DFT results

We ran DFT (r2SCAN) on MnCo2Ge (space group Fm-3m) and found that its atomic volume is 11.5 Å³/atom.